DFT results

rev-vdW-DF2//r2SCAN+rVV10 predicts that EtSH adsorbed on hydroxylated wurtzite ZnO(0001), with 5.6 bridging OH per nm² (not dissociated, surface concentration 0.92E14 cm-2) (remark: not checked against measurements; the slab has an unscreened polarization field; at best metastable, as a reacted form is lower in r2SCAN+rVV10; a bond of the surface opens) has an energy of adsorption, negative when adsorption is favorable of -0.58 eV.
r2SCAN gives P42/nmc tetragonal ZrO2, Sc on 6.25% of cation sites, compensating O vacancies on 1.56% of O sites (epitaxial constraint: polar phase (111), biaxial strain +1%, orientation of lowest energy for this phase, 1 SQS, Zr30Sc2O63) (remark: not checked against measurements) an ε∞ (mean) of 5.00.
r2SCAN gives Bi solute at the Σ3 (112)[1-10] STGB in fcc Cu (Cu-site substitution, d = 3.2 Å from the GB plane, GB area per solute 0.63 nm²) (remark: this method missed its lab check) a segregation energy relative to a substitutional site in bulk Cu (negative = favorable segregation) of -0.48 eV.
PBEsol on r2SCAN+rVV10 geometries gives a free-standing (100) film of 8 cation layers cut from polar orthorhombic (Pmn21) HfO2 (indexed on a 3.4 × 5.1 × 3.8 Å cell, bare) (remark: not checked against measurements) a surface formation energy (mean of both faces) of 1.83 J m-2, an E − E(bulk monoclinic P21/c) of 671.4 meV per cation, a total energy of the corresponding bulk phase relative to the bulk m-phase (P21/c) of 115.1 meV per cation and an absolute vacuum-level difference between the two surfaces of 0.01 eV.
r2SCAN+rVV10 predicts that the reaction P-O + NH3 → P-NH2 + H-O of one molecule with one P-O bond in borophosphosilicate glass with a 3:2:14 molar ratio of boron to phosphorus to silicon (model composition Si28B6P4O75) (at one 1.58 Å bond picked as typical, with the attacked P bonded to 4 O, and the leaving O to 1 B and 1 P at an angle of 140° to the bond, at the transition state) (remark: the glass is a bond-switching model; other bonds change too) has a partial charge of the attacked phosphorus from Bader analysis of 3.72 e, a net Bader charge on the departing O of -1.52 e, an atoms-in-molecules (AIM) net charge of the molecule's nitrogen of -1.49 e and a transferred-H Bader charge of 0.58 e.
HSE06 predicts that the Gd_{Si} defect in 4H-carborundum (at the 2a Wyckoff position with 4 C nearest neighbours, average distance 1.88 Å) (remark: the host's gap may be too narrow; not checked against measurements; 4f levels left out) has a (0/1+) thermodynamic transition level above the valence band edge of 0.30 eV, a (0/1+) thermodynamic transition level below the conduction band edge of 2.84 eV, a (1-/0) thermodynamic transition level above the valence band edge of 0.80 eV and a (1-/0) thermodynamic transition level below the conduction band edge of 2.34 eV.
r2SCAN gives an O atom (bonded to 3 Ga; 2.66 Å from the defect) at interstitial H (charge -1; as H on metal; nearest metals Ga at 1.5 Å, Ga at 2.5 Å, In at 2.5 Å, Ga at 3.0 Å and Ga at 3.2 Å) in amorphous InGaO_x (In/Ga = 1/5) (remark: not checked against measurements; a learned potential made the glass; usually not the lowest form at this charge; includes a lasting rearrangement of the glass; without the cell's charged background, about 0.2 eV higher per unit of positive charge; with the core hole its sign may differ) an O 1s BE shift (initial state only) vs. mean O BE of the defect-free film of -0.37 eV and a change in the atom's initial-state O 1s binding energy on introducing the defect of -0.25 eV.
rev-vdW-DF2//r2SCAN+rVV10 predicts that benzaldehyde adsorbed on Si(100)-(2×1), with one Cl on each dimer atom (not dissociated, surface concentration 0.85E14 cm-2) (remark: not checked against measurements; at best metastable, as a reacted form is lower in r2SCAN+rVV10) has an energy of adsorption, negative when adsorption is favorable of -0.36 eV.